Calculated properties

Formula	Space group	Case	Method	Remark	Result
CdGa<sub>4</sub>P<sub>4</sub>S	Cm, No. 8	Ti<sub>Ga</sub> (site 2 of 4), 1 out of 12	HSE	doubtful: it includes the strain energy of another functional's geometry	substitutional energy 0.23 eV
MnCoSn4	I422	(100) surface, 9.6 Å film	PBEsol+DMFT	-	calculated band gap E<sub>g</sub> 0.00 eV